DFT results

We ran HSE06-D3(BJ)//r2SCAN+rVV10 on the reaction O-H* + HfCp(NMe2)3 → O-Hf(NMe2)3* + CpH (HfCp(NMe2)3 = (cyclopentadienyl)tris(dimethylamido)hafnium) on hydroxylated (-111) surface of monoclinic HfO2 with terminal and bridging OH coverages of 2.3 and 2.3 nm⁻², respectively (1.31 nm² supercell) (remark: not checked against measurements) and found that its reaction energy (from the separated reactants to the separated products) is -1.88 eV.
When the reaction [C2H3O2]* + Ru(cymene)(chd) → [C2H3O2]Ru(cymene)* + chd (Ru(cymene)(chd) = (1,3-cyclohexadiene)(p-cymene)ruthenium) at a full inhibitor layer of acetic acid (bound by AcOH → C2H3O2* + ½ H2; 5.6 per nm²), less one molecule per cell, on bare TiN(100) (1.78 nm² cell) is calculated with rev-vdW-DF2//r2SCAN+rVV10 (remark: not checked against measurements; a spectator ligand has slipped on or left its metal), the reaction energy (from the separated reactants to the separated products) is 2.60 eV.